First-principles data

Formula  Space group  System  Theory  Transverse speed of sound in a polycrystal [km/s]  Elastic Debye temperature [K]
Al2SbAs  Cmmm  1/1 superlattice  PET-OMAD-S (machine-learned potential)  2.270  252.3